Computed values

[r²SCAN with HSE06 band edges] brannerite CdV2O6, interstitial Cd, in the growth regime where the defect forms most readily (remark: further charges may be stable): formation energy at the VBM for charge state +1 = 0.41 eV
[r²SCAN with HSE06 band edges] trigonal BaNbSbO6 [P-31c], W substituting for Sb, in the growth regime where the defect forms most readily (remark: further charges may be stable): formation energy at the VBM for charge state +1 = -2.88 eV, formation energy at the VBM for charge state 0 = 0.60 eV, formation energy at the VBM for charge state -1 = 5.44 eV
[r²SCAN with HSE06 band edges] monoclinic ordered In0.75Al0.25N [Cm], Fe substituting for In, 2a site (0, 0, 0), in equilibrium with the host's decomposition products: formation energy at the VBM for charge state +3 = -0.40 eV, formation energy at the VBM for charge state +2 = -0.56 eV
[r²SCAN with HSE06 band edges] tetragonal MgSnN2 [I-42d], antisite Sn on the Mg sublattice, Δμ from equilibrium with the host's decomposition products (remark: further charges may be stable): formation energy at the VBM for charge state +1 = -0.60 eV
[r²SCAN with HSE06 band edges] ferroelectric LiNbO3 [R3c], Ru on Nb's site, in the growth that favours it most: formation energy at the VBM for charge state +1 = -1.13 eV, formation energy at the VBM for charge state 0 = 0.62 eV, formation energy at the VBM for charge state -1 = 3.82 eV, formation energy at the VBM for charge state -2 = 7.39 eV, formation energy at the VBM for charge state -3 = 11.41 eV
[r²SCAN with HSE06 band edges] monoclinic BaSi(PO4)2 [C2/m], Mn substituting for Si, in the growth regime where the defect forms most readily: formation energy at the VBM for charge state 0 = 0.24 eV
[r²SCAN with HSE06 band edges] monoclinic Hf3SnO8 [P2], antisite Hf on the Sn sublattice, in the growth regime where the defect forms most readily (remark: further charges may be stable): formation energy at the VBM for charge state 0 = -0.07 eV
[r²SCAN with HSE06 band edges] rhombohedral ZnInGaO4 [R3m], Mn substituting for Zn, in the growth regime where the defect forms most readily: formation energy at the VBM for charge state 0 = 0.14 eV